Compound  Space group  Case  Functional  Remark  Result
CoPt4Zn  P4/mmm  (110) surface, 5.8 Å film  PBEsol+SOC  -  work function Φ 5.3 eV
hexagonal Co$_5$Mo  P$\bar{6}$2m, hexagonal  (10$\bar{1}$0) slab, t$_{film}$ = 11.3 Å  vdW-DF2  -  work function Φ 4.9 eV
hexagonal ZnCsAs  P$\bar{6}$m2, hexagonal  neutral $\mathrm{As_{i}}$ center, vs. pure elements, 36 atoms/cell  DFT-PBEsol  -  defect formation energy 1.3 eV
rhombohedral FeLa$_2$LiO$_6$  R$\bar{3}$, rhombohedral  $\mathrm{Ga_{Fe}}$ center, sublattice concentration 1/4  r²SCAN+rVV10  not the ground state  net spin magnetic moment per cell 7 μB; maximum local spin moment 2.470 μB